Simulation summary

At the r2SCAN+rVV10 level, the (110) surface plane of GdAg₃Br₆ in C2 shows a surface energy per unit area of 0.24 J/m2. At the r2SCAN meta-GGA level, the (001) surface plane of Pd₂PtBi in Pmma shows a surface energy per unit area of 0.93 J/m2. At the r2SCAN meta-GGA level, the (101̄1) surface plane of Chevrel phase ErMo₆S₈ shows a surface energy per unit area of 0.59 J/m2. At the r2SCAN+U+rVV10 level, the (1-13) surface of Mg3FeO4 in C2/m shows a surface energy per unit area of 1.18 J/m2. At the r2SCAN+rVV10 level, the (102) surface plane of TlBa₈Ag₇Te₈F₈ in I4̄m2 (remark: perhaps lowered by a distortion) shows a surface energy per unit area of 0.52 J/m2. According to r2SCAN meta-GGA, the (011̄) surface plane of Ti₄Ta₂Nb₅ in P1̄ has a surface energy per unit area of 2.24 J/m2. According to r2SCAN+U, the (210) surface of murdochite-type Ni6MnO8 in Fm-3m has a surface energy per unit area of 1.77 J/m2. At the r2SCAN meta-GGA level, the (211) surface plane of Fe₃Co in P4/mmm shows a surface energy per unit area of 2.83 J/m2. At the r2SCAN meta-GGA level, the (105) surface plane of ordered NiIn₀.₂Al₀.₈ in P4/mmm (no spin) shows a surface energy per unit area of 1.58 J/m2. At the r2SCAN meta-GGA level, the (111̄) surface plane of Mg₇Zn₁₆SnS₂₄ in Pm shows a surface energy per unit area of 0.44 J/m2. At the r2SCAN meta-GGA level, the (011) surface plane of Hf₈RuTe₆ in Pmmn (remark: perhaps lowered by a distortion) shows a surface energy per unit area of 0.72 J/m2. According to r2SCAN meta-GGA, the (103) surface plane of BeHgGe₂P₄ in I4̄ (remark: may be polar) has a surface energy per unit area of 0.82 J/m2. At the r2SCAN meta-GGA level, the (421̄) surface plane of ordered Hg₀.₄Cd₀.₄Zn₀.₂Te in C2 shows a surface energy per unit area of 0.23 J/m2. According to r2SCAN meta-GGA, the (321) surface of Ni9Ge4B2 in I-42m (no spin) has a surface energy per unit area of 1.61 J/m2. At the r2SCAN meta-GGA level, the (121) surface plane of orthorhombic neodymium gallate shows a surface energy per unit area of 1.34 J/m2. According to r2SCAN meta-GGA, the (110) surface plane of aluminate sodalite Ca₄Al₆O₁₂Te (remark: may be polar) has a surface energy per unit area of 1.40 J/m2.